With r²SCAN, we obtain for Pt$_{4}$SSe$_{4}$Te$_{3}$ (P3m1, No. 156) (remark: doubtful: the average over energy may be far from the value at the Fermi level itself, and can even change the other way) a N(E) within ~0.4 eV of E$_{F}$ of 0.289 states/eV per atom. With r²SCAN, we obtain for W$_{2}$VTiN$_{2}$ (C222$_{1}$, No. 20) (under biaxial strain of -3% in the (001) plane, other dimensions fixed) a N(E) within ~0.4 eV of E$_{F}$ of 0.366 states/eV per atom, a total energy per atom referenced to zero strain of 49.56 meV atom⁻¹ and an average in-plane stress (tensile positive) of -24.25 GPa. Calculations on Al$_{5}$Co$_{2}$ (P6$_{3}$/mmc, No. 194) (ε$_{biax}$ = +3% in the (0001) plane) with vdW-DF-cx yield a N(E) within ~0.4 eV of E$_{F}$ of 0.329 states/eV per atom. Calculations on WMoAl10 (P312) (+6.75% shear strain between [11-20] and [1-100]) with GGA-PBEsol yield a N(E) within ~0.4 eV of E$_{F}$ of 0.207 states/eV per atom and a shear stress σ$_{s}$ of 6.190 GPa. Calculations on W3MoSi8 (C2/m) (-3% biaxial strain in the (010) plane) with GGA-PBEsol yield a N(E) within ~0.4 eV of E$_{F}$ of 0.102 states/eV per atom, a total energy per atom referenced to zero strain of 49.70 meV atom⁻¹ and an average in-plane stress (tensile positive) of -21.19 GPa. With DFT-LDA, we obtain for MnCaSO$_{2}$ (P4/mmm, No. 123) (under 2 GPa pressure) a N(E) within ~0.4 eV of E$_{F}$ of 0.306 states/eV per atom and a largest on-site spin moment of 2.160 μ_B. Calculations on MoTiSi$_{4}$ (P2/c, No. 13) with GGA-PBEsol yield a N(E) within ~0.4 eV of E$_{F}$ of 0.400 states/eV per atom. Calculations on Hf$_{3}$Mg$_{2}$Ba$_{3}$Sb$_{10}$ (Amm2, No. 38) with AM05 yield a N(E) within ~0.4 eV of E$_{F}$ of 0.557 states/eV per atom. Calculations on HfNb$_{3}$O$_{8}$ (Cmmm, No. 65) with GGA-PBE yield a N(E) within ~0.4 eV of E$_{F}$ of 0.528 states/eV per atom. Calculations on MoSi$_{2}$C$_{3}$ (P3m1, No. 156) (ε$_{biax}$ = +1.5% in the (0001) plane) with GGA-PBEsol yield a N(E) within ~0.4 eV of E$_{F}$ of 0.344 states/eV per atom, a total energy per atom referenced to zero strain of 7.267 meV atom⁻¹ and an average in-plane stress (tensile positive) of 6.943 GPa. Calculations on La3FeAl2O9 (P4/mmm) with DFT-LDA yield a N(E) within ~0.4 eV of E$_{F}$ of 0.187 states/eV per atom and a DOS spin polarization near E$_{F}$ of -55.81 %. Calculations on Nb$_{4}$Ta$_{3}$C$_{7}$ (C2/m, No. 12) with GGA-PBEsol yield a N(E) within ~0.4 eV of E$_{F}$ of 0.331 states/eV per atom.